Simulation summary

We ran DFT-PBEsol on SrTeSe2 [P4mm] and found that its volume is 28.3 Å³ per atom.

We ran DFT-r2SCAN on NbW4CrN6 [P-6m2] (ferromagnetically ordered) and found that its volume is 10.2 Å³ per atom.

We ran EAM (force field) on Fe4CoNi15 [P4/mmm] (at 12 GPa) and found that its volume is 10.4 Å³ per atom.

We ran PET-OMat-S (machine-learned potential) on Mg2Mo4NiRh5 [I4/mmm] (-1% (001) biaxial strain) and found that its volume is 14.5 Å³ per atom.